Calculated properties

gas-phase dissociative electron attachment e⁻ + SiH3(OEt) → SiH3⁻ + OEt
functional: ωB97M-V//ωB97X-D3(BJ)
remark: not checked against measurements; a structure keeps a stray imaginary mode
E_th (thermochemical, 0 K): 3.23 eV

dissociative electron ionisation of an isolated SiF2Br molecule into SiFBr⁺, atomic fluorine and 2 outgoing electrons
functional: CCSD(T)//ωB97X-D3(BJ)
remark: not checked against measurements
E_th (thermochemical, 0 K): 14.47 eV

appearance of Cl⁺ from gaseous MoCl4(NH2) under electron impact (co-products: MoCl3(NH2) + 2 e⁻)
functional: ωB97M-V//ωB97X-D3(BJ)
remark: not checked against measurements
E_th (thermochemical, 0 K): 15.32 eV

gas-phase negative ion formation via e⁻ + AsOBr → AsO + Br⁻
functional: B2GP-PLYP-D3(BJ)//ωB97X-D3(BJ)
remark: not checked against measurements
E_th (thermochemical, 0 K): -0.42 eV

gas-phase dissociative ionization e⁻ + nPrCOOH → CH2C(O)OH⁺ (rearranged) + C2H5 + 2 e⁻, parent molecule: butyric acid
functional: PBE0-D3(BJ)//ωB97X-D3(BJ)
E_th (thermochemical, 0 K): 11.84 eV

appearance of H⁺ from gaseous GeHCl2 under electron impact (co-products: GeCl2 + 2 e⁻)
functional: ωB97M-V//ωB97X-D3(BJ)
remark: not checked against measurements
E_th (thermochemical, 0 K): 14.69 eV

gas-phase ion-pair formation e⁻ + BCl3(NHMe2) → BCl2(NHMe2)⁺ + Cl⁻ + e⁻
functional: B2GP-PLYP-D3(BJ)//ωB97X-D3(BJ)
remark: not checked against measurements
E_th (thermochemical, 0 K): 6.57 eV

gas-phase ion-pair formation e⁻ + Ni(OMe)2 → Ni(OMe)⁻ + OCH3⁺ (rearranged) + e⁻
functional: B2GP-PLYP-D3(BJ)//ωB97X-D3(BJ)
remark: not checked against measurements; a ground state's spin is unsure
E_th (thermochemical, 0 K): 9.81 eV

the gas-phase ion-pair formation e⁻ + Ir(CO)(N2) → Ir(CO)⁻ + N2⁺ + e⁻
functional: B2GP-PLYP-D3(BJ)//ωB97X-D3(BJ)
remark: not checked against measurements; includes a large, rough spin-orbit shift
E_th (thermochemical, 0 K): 15.26 eV

the gas-phase dissociative electron attachment e⁻ + HfHF2 → HfF2⁻ + H
functional: ωB97M-V//ωB97X-D3(BJ)
remark: not checked against measurements
E_th (thermochemical, 0 K): 2.10 eV

the gas-phase dissociative ionization e⁻ + InHMeCl → InHMe⁺ + Cl + 2 e⁻
functional: ωB97M-V//ωB97X-D3(BJ)
remark: not checked against measurements
E_th (thermochemical, 0 K): 10.51 eV

dissociative electron ionisation of an isolated O2CH molecule into HCO⁺, atomic oxygen and 2 outgoing electrons, parent molecule: the neutral radical of the formato ligand
functional: ωB97M-V//ωB97X-D3(BJ)
remark: not checked against measurements
E_th (thermochemical, 0 K): 12.47 eV